compound, space group, case, functional, remark, result
VAl₅, "R-3c, no. 167", +2% biaxial strain in the (0001) plane, PET-MAD-S 1.6 (machine-learned potential), -, volume 15.4 Å³/atom
SbFeO₃, "R3m, no. 160", -, GGA-PBEsol, not the ground state, density 6.230 g/cm³; mean distance to the nearest neighbour 1.955 Å; lattice constant a 5.471 Å; lattice constant c 6.960 Å; mean distance from the Sb site to its 3 nearest neighbours 2.086 Å
MnCoP, "Pnma, no. 62", -1.5% biaxial strain in the (001) plane, GGA-PBE, -, longest distance from P to its first shell of neighbours 2.498 Å; strain normal to the (001) plane 1.081 %
HfTiO₄, "Pc, no. 7", "+3.6% uniaxial strain along [010], other dimensions held", GGA-PBE, doubtful: the result may have an error that comes from the set-up or the analysis, longest distance from O to its first shell of neighbours 2.212 Å